Simulation summary

Calculations on the reaction O-H* + Mo(C6H6)2 → O-Mo(C6H6)(C6H6·H)* on a-SiO$_{2}$ slab with 4.1 surface OH per nm² (surface cell area 1.45 nm²) with r2SCAN+rVV10 (remark: not checked against measurements; a structure isn't fully relaxed; one patch of a glass that a learned potential made; the slab has a lower form) yield a reaction energy with the products still adsorbed and the surface annealed, referenced to the separated reactants of -1.01 eV. Calculations on a Zn atom (bonded to 4 O; 3.61 Å from the defect) at interstitial H (charge -1; as H on metal; nearest metals Zn at 1.7 Å, Zn at 1.9 Å, Zn at 2.1 Å, Ga at 2.7 Å and Zn at 2.7 Å) in amorphous InGaZnO$_{4}$ with a low mass density of 5.53 g cm⁻³ with HSE06 on r2SCAN geometries (remark: such values missed their lab check; a learned potential made the glass; usually not the lowest form at this charge) yield a QCC C_Q for Zn-67 of 30.8 MHz. With ωB97M-V//ωB97X-D3(BJ), we obtain for gaseous Rh(OH)3 (name: trihydroxorhodium) a Rh 4d character of the vertically ionized orbital of 75 %, a Rh 5s character of the vertically ionized orbital of 13 %, an O 2p character of the vertically ionized orbital of 10 % and a r$_{rms}$ of the orbital vacated on vertical ionisation of 1.2 Å. Calculations on the reaction HfCl4 → HfCl3* + Cl* at a full inhibitor layer of butylphosphonic acid (bound by BuPO3H2 → PC4H10O3* + ½ H2; 5.7 per nm²), less one molecule per cell, on clean (0001) facet of Ru (1.57 nm² surface unit cell, gas-phase pressure of 10 Pa) with transition-state theory on r2SCAN+rVV10 (remark: not checked against measurements; from a constrained structure, not a true saddle; the inhibitors move aside, over an unknown barrier; the reference layer relaxed to a lower form; the top may be a constrained point on the way into the layer; with estimated vibrations) yield a log10 of the site-normalized net reaction rate in s⁻¹ at 150 °C, with competing channels neglected of -12.2, a log10 of the site-normalized net reaction rate in s⁻¹ at 250 °C, with competing channels neglected of -9.8 and a log10 of the site-normalized net reaction rate in s⁻¹ at 350 °C, with competing channels neglected of -8.1. Calculations on a surface Hf atom (bonded to 7 O; 1.5 Å below the adsorbate-free surface's top heavy atom) beside intact adsorbed O3 on ($\bar{1}$11)-oriented monoclinic HfO$_{2}$ after surface hydroxylation (2.3 × 10¹⁴ terminal and 2.3 × 10¹⁴ bridging OH groups/cm²) (0.76 nm⁻² coverage) with HSE06 ΔSCF on r2SCAN+rVV10 geometries (remark: its lab check passed, but had no case like this; less sure for a transition metal in a compound) yield an E$_{B}$(Hf 4f7/2) − E$_{B}$(substrate Hf 4f7/2) of 0.35 eV. With optB88-vdW//rev-vdW-DF2, we obtain for the reaction HCOOH* → COOH* + H* on Mo(110) precovered with 6.2 O per nm² (1.12 nm² cell) (remark: the same calculation in rev-vdW-DF2 missed its lab check on clean surfaces' barriers; the layer rearranges into a higher form than its reference, and a lower one may exist; the barrier may be too high, as the path starts above the reactants' lowest state) an E$_{a}$ from the adsorbed reactant of 0.44 eV. Calculations on polar orthorhombic (Pca21) ZrO2 ((111) film at -3% biaxial strain, lowest unconstrained path found for polarization reversal in 32 formula units) with DFT-LDA (remark: not checked against measurements; the path passes a structure below both polar states) yield a polarization switching barrier of 16.1 meV per formula unit. Calculations on Al on Si's site next to interstitial Ni in diamond cubic Si (Fd-3m) (charge 0, spin 1/2, about Cs symmetry, nucleus: Si with 1 Ni at 2.32 Å and 4 Si at 2.35 to 2.45 Å, 2.32 Å from the atom with the most spin) with HSE06 hybrid DFT (remark: the isotropic part lacks core polarization) yield an isotropic ²⁹Si hyperfine parameter A$_{iso}$ of -11.7 MHz and an anisotropic ²⁹Si hyperfine constant b (A∥ = a + 2b) of -9.99 MHz. With r2SCAN-D4//ωB97X-D3(BJ), we obtain for gaseous WMe4 (name: tetramethyltungsten) (remark: not checked against measurements) an IP_vert of 6.77 eV, a first adiabatic ionization energy of 6.49 eV, an adiabatic electron affinity E$_{ea}$ of -0.06 eV and a VDE of the anion of 0.56 eV.